First-principles data

- rhombohedral TiIrO3 (R3c): SevenNet-l3i5 (machine-learned potential) minimum optical phonon frequency ω_min at the Γ point (imaginary modes negative) 54.91 cm⁻¹
- orthorhombic TiSiO4 (Cmmm): GGA-PBE (remark: doubtful) minimum optical phonon frequency ω_min at the Γ point (imaginary modes negative) 25.77 cm⁻¹, one-third of the trace of the high-frequency dielectric tensor 5.748
- orthorhombic InPb2VO6 (Amm2): PET-MAD-S 1.6 (machine-learned potential) minimum optical phonon frequency ω_min at the Γ point (imaginary modes negative) 50.08 cm⁻¹
- Al3NPAs (P3m1): DFT-LDA minimum optical phonon frequency ω_min at the Γ point (imaginary modes negative) 72.68 cm⁻¹
- tetragonal ordered Ga0.5Al0.5Bi (P-4m2), under uniaxial strain of +2% in the [001] direction: r²SCAN minimum optical phonon frequency ω_min at the Γ point (imaginary modes negative) 41.19 cm⁻¹
- rhombohedral LiInO2 (R-3m), under uniaxial strain of +1.5% in the [0001] direction: GGA-PBEsol minimum optical phonon frequency ω_min at the Γ point (imaginary modes negative) 96.55 cm⁻¹
- Cr3Hf2ZrN6 (Amm2): PET-OMat-S (machine-learned potential) minimum optical phonon frequency ω_min at the Γ point (imaginary modes negative) 101.0 cm⁻¹
- trigonal GaAl5PAs5 (P3m1): SevenNet-l3i5 (machine-learned potential) minimum optical phonon frequency ω_min at the Γ point (imaginary modes negative) 39.70 cm⁻¹
- NbWS4, freestanding sheet, both in-plane lattice constants changed by +0.8%: GFN1-xTB (tight binding) minimum optical phonon frequency ω_min at the Γ point (imaginary modes negative) 105.3 cm⁻¹
- cubic Ge5C3 (P-43m): PET-MAD-S 1.6 (machine-learned potential) minimum optical phonon frequency ω_min at the Γ point (imaginary modes negative) 150.0 cm⁻¹
- rhombohedral ordered Sc0.5In0.5N (R-3m): revPBE minimum optical phonon frequency ω_min at the Γ point (imaginary modes negative) 124.7 cm⁻¹
- Ir2PtNiSi4 (Pm): SevenNet-0 (machine-learned potential) minimum optical phonon frequency ω_min at the Γ point (imaginary modes negative) 57.33 cm⁻¹
- wurtzite AlN (P63mc), +3.6% biaxial strain in the (0001) plane: GGA-PBEsol minimum optical phonon frequency ω_min at the Γ point (imaginary modes negative) 248.4 cm⁻¹, one-third of the trace of the high-frequency dielectric tensor 4.690; vs measured: unstrained AlN (P63mc): electronic permittivity = 4.6
- hexagonal Y4As2Se3 (P-6m2): MACE-MPA-0+D3(BJ) (machine-learned potential) minimum optical phonon frequency ω_min at the Γ point (imaginary modes negative) -40.92 cm⁻¹
- rhombohedral GaInAsBi (R3m), lattice fixed to that of GaInAsSb: PET-MAD-S 1.6 (machine-learned potential) minimum optical phonon frequency ω_min at the Γ point (imaginary modes negative) 40.72 cm⁻¹
- monoclinic Ca2GeO4 (P21/c): rigid-ion Morse (force field) minimum optical phonon frequency ω_min at the Γ point (imaginary modes negative) 82.78 cm⁻¹
- hexagonal SiO2 (P6322): GGA-PBE minimum optical phonon frequency ω_min at the Γ point (imaginary modes negative) -43.28 cm⁻¹
- cubic Na3SbS4: GGA-PBEsol minimum optical phonon frequency ω_min at the Γ point (imaginary modes negative) 66.48 cm⁻¹, one-third of the trace of the high-frequency dielectric tensor 5.081, n_avg (long-wavelength limit, mean over directions) 2.254, double refraction (n_e − n_o) 0.000
- trigonal VS2 (P-3m1), +3.6% (0001) biaxial strain, out-of-plane dimension fixed: PBE+D3(BJ) minimum optical phonon frequency ω_min at the Γ point (imaginary modes negative) 200.2 cm⁻¹
- LuGaPAs (Pmm2): PET-OMat-S (machine-learned potential) minimum optical phonon frequency ω_min at the Γ point (imaginary modes negative) 56.20 cm⁻¹
- 4H-Ge (P63/mmc), biaxially strained by -1.5% in the (0001) plane: Tersoff (force field) minimum optical phonon frequency ω_min at the Γ point (imaginary modes negative) 77.37 cm⁻¹
- CaAgAs (P-62m), +1.6% biaxial strain in the (0001) plane: PET-MAD-S 1.6 (machine-learned potential) minimum optical phonon frequency ω_min at the Γ point (imaginary modes negative) 66.43 cm⁻¹
- monoclinic Ta2Nb4AsP5 (Cm): PET-MAD-S 1.6 (machine-learned potential) minimum optical phonon frequency ω_min at the Γ point (imaginary modes negative) 103.7 cm⁻¹
- Na3As-type Rb3Sb: GGA-PBEsol minimum optical phonon frequency ω_min at the Γ point (imaginary modes negative) 30.28 cm⁻¹
- tetragonal FeIr2Ni4Ge (P4/mmm): MACE-MPA-0 (machine-learned potential) minimum optical phonon frequency ω_min at the Γ point (imaginary modes negative) 71.33 cm⁻¹
- tetragonal AlBN2 (P-4m2), shear strain of +1.2% between the [100] and [001] directions: GGA-PBEsol minimum optical phonon frequency ω_min at the Γ point (imaginary modes negative) 423.6 cm⁻¹, one-third of the trace of the high-frequency dielectric tensor 4.860
- In6P3As2Sb (P3m1): MACE-MPA-0+D3(BJ) (machine-learned potential) minimum optical phonon frequency ω_min at the Γ point (imaginary modes negative) 24.07 cm⁻¹
- Li2SbNbO6 (R-3): GGA-PBEsol minimum optical phonon frequency ω_min at the Γ point (imaginary modes negative) 126.6 cm⁻¹
- trigonal PdTe2 (P-3m1), biaxially strained by -3% in the (0001) plane: PET-OMAD-S (machine-learned potential) minimum optical phonon frequency ω_min at the Γ point (imaginary modes negative) 72.31 cm⁻¹
- CsRbPbCl6 (F-43m): DFT-LDA minimum optical phonon frequency ω_min at the Γ point (imaginary modes negative) 41.86 cm⁻¹
- CaMnF2I2 (R-3m): PET-OMat-S (machine-learned potential) minimum optical phonon frequency ω_min at the Γ point (imaginary modes negative) -91.94 cm⁻¹
- monoclinic HfSSe (C2/m), shear strain of +2.25% between the [010] and [001] directions: PET-OMAD-S+D3(BJ) (machine-learned potential) minimum optical phonon frequency ω_min at the Γ point (imaginary modes negative) 61.50 cm⁻¹